According to HSE06@PBE, a (11-20)-oriented surface of PbHgS<sub>2</sub> in R3m (6.1 Å film) has an ionization potential of 5.9 eV.
According to PBEsol, the (0001) surface of Y2O3 in R-3c (7.5 Å film) has an ionization potential of 4.2 eV.
According to WC, a (0001)-oriented surface of GaAlO<sub>3</sub> in R-3 (13.4 Å film) has an ionization potential of 6.6 eV.
At the r2SCAN level, a (110) film of CdO (about 9 Å thick) shows an ionization potential of 5.9 eV.